Simulation summary

compound, symmetry, case, theory, remark, result
ordered Rb0.5K0.5Cl, #123, -, DFT-PBE, without LO-TO splitting, highest zone-center phonon 172 cm⁻¹
CoPd3Ni2, #12, uniaxial strain ∥ [001]: -4.5%, DFT-PBEsol, -, density of states within about 0.2 eV of the Fermi level 1.227 states/eV per atom; spin polarisation near the Fermi level -75.13 %; largest spin moment on one atom 1.901 μB